Calculated properties

Task: estimate the GGA-PBEsol result for MgCdZn4O6 in R3.
Answer: density 5.498 g/cc, mean distance to the closest neighbouring atom 1.984 angstrom, unit-cell parameter a 5.715 angstrom, c-axis length 15.83 angstrom, average distance from Mg to its 4 nearest neighbors 1.965 angstrom and average distance from Cd to its 4 nearest neighbors 2.165 angstrom

Task: estimate the GGA-PBEsol result for SnAl2O5 in Cmcm.
Answer: density 4.751 g/cc, mean distance to the closest neighbouring atom 1.886 angstrom, unit-cell parameter a 3.649 angstrom, lattice parameter b 9.619 angstrom, c-axis length 10.06 angstrom and average distance from Sn to its 6 nearest neighbors 2.069 angstrom

Q: What does GGA-PBE give for AlScGaInO6 in Cm?
A: The density is 4.832 g/cc, the mean distance to the closest neighbouring atom is 1.923 angstrom, the unit-cell parameter a is 12.84 angstrom, the lattice parameter b is 3.213 angstrom, the c-axis length is 6.064 angstrom and the interaxial angle β in the conventional cell is 104.4 deg.

Task: estimate the GGA-PBE result for Ga3AlSr in I-4m2.
Answer: density 4.909 g/cc, mean distance to the closest neighbouring atom 2.774 angstrom, unit-cell parameter a 4.460 angstrom, c-axis length 11.01 angstrom, average distance from Al to its 4 nearest neighbors 2.672 angstrom and average distance from Ga to its 4 nearest neighbors 2.654 angstrom

Task: estimate the GGA-PBEsol result for ZrHf3Sn2Ba2O12 in Cm.
Answer: density 7.736 g/cc, mean distance to the closest neighbouring atom 2.152 angstrom, unit-cell parameter a 8.334 angstrom, lattice parameter b 8.282 angstrom, c-axis length 9.261 angstrom and interaxial angle β in the conventional cell 116.7 deg

Q: What does GGA-PBE give for PbGeSi6C6Sn2 in Pm?
A: The density is 4.874 g/cc, the mean distance to the closest neighbouring atom is 2.018 angstrom, the unit-cell parameter a is 5.359 angstrom, the lattice parameter b is 3.240 angstrom, the c-axis length is 14.87 angstrom and the interaxial angle β in the conventional cell is 90.07 deg.

Task: estimate the GGA-PBE result for AlInO3 in R32.
Answer: density 5.777 g/cc, mean distance to the closest neighbouring atom 1.991 angstrom, unit-cell parameter a 5.240 angstrom, c-axis length 13.76 angstrom and average distance from Al to its 6 nearest neighbors 1.972 angstrom

Q: What does GGA-PBE give for InScSiGeO7 in P1?
A: The density is 4.447 g/cc, the mean distance to the closest neighbouring atom is 1.770 angstrom, the unit-cell parameter a is 4.873 angstrom, the lattice parameter b is 5.510 angstrom, the c-axis length is 5.513 angstrom and the average distance from Ge to its 4 nearest neighbors is 1.764 angstrom.